First-principles data

Q: What does HSE06 give for Cs2KRbTe2Se4 (Cm)?
A: The average distance between each Te atom and its closest neighbour is 2.545 Å and the average distance between each Se atom and its closest neighbour is 2.545 Å.

Q: What does r²SCAN give for ordered BaScCuTe1.5Se1.5 (Cm)?
A: The average distance between each Te atom and its closest neighbour is 2.605 Å and the average distance between each Se atom and its closest neighbour is 2.440 Å.

Q: What does r²SCAN give for Ag2Te2S (C2/m)?
A: The average distance between each Te atom and its closest neighbour is 2.584 Å.

Task: estimate the HSE06 result for ordered LaInZnTe0.5Se2.5 (Pm).
Answer: average distance between each Te atom and its closest neighbour 2.651 Å and average distance between each Se atom and its closest neighbour 2.684 Å

Q: What does HSE06 give for LaInZnTe3 (P2_1/m)?
A: The average distance between each Te atom and its closest neighbour is 2.866 Å.

Task: estimate the r2SCAN+D3(BJ) result for Ga2Te4S (C2/m).
Answer: average distance between each Te atom and its closest neighbour 2.607 Å and average distance between each S atom and its closest neighbour 2.762 Å